Simulation summary

| crystal | space group | method | average partial charge on sodium by Bader partitioning [e] | average partial charge on chromium by Bader partitioning [e] | average partial charge on titanium by Bader partitioning [e] | average partial charge on selenium by Bader partitioning [e] |
|---|---|---|---|---|---|---|
| Na3Cr3TiSe8 | R-3m | r2SCAN meta-GGA | 0.86 | 1.29 | 1.79 | -1.03 |